First-principles data

KPbF2Br [#63], (100) face, 5.9 Å film | HSE | ionization potential: 7.2 eV
francium iridium fluoride Fr3IrF6 [#225], (110) face, 13.6 Å film | HSE12s (remark: doubtful: the cells may differ in a second way, such as a distortion that only some of them made, so their differences needn't come from the stated change) | ionization potential: 4.9 eV
Sr2SnS3 [C2/c], (001) surface, 15.9 Å film | r²SCAN | ionization potential: 3.7 eV
NbS2H [#160], 2D slab, 1 layer | mTASK | ionization potential: 7.0 eV
Ti2N2S [Cmc21], (010) surface, 5.9 Å film | optPBE-vdW | ionization potential: 5.6 eV
Na3H2I [#71], (010) face, 9.4 Å film | WC | ionization potential: 4.9 eV
Sr2CN2F2 [#164], (11-20) face, 4.0 Å film | r2SCAN+D4 | ionization potential: 4.7 eV
lithium calcium iodide Li2CaI4 [#12], (110) face, 8.6 Å film | GGA-PBEsol | ionization potential: 6.5 eV
Hf3ZrS2Se6, Va_Hf[0] (site 3 of 3) in a sheet, 36-atom cell | HSEsol (remark: doubtful) | ionization potential: 6.5 eV
Li2SrSe2 [P-3m1], (11-20) surface, 10.7 Å film | DFT-LDA | ionization potential: 5.0 eV
barium lutetium oxide Ba3Lu2O6 [#139], (101) face, 4.2 Å film | GGA-PBEsol | ionization potential: 4.1 eV
MgAl2GeO6 [C2/c], (110) surface, 12.5 Å film | DFT-LDA | ionization potential: 6.7 eV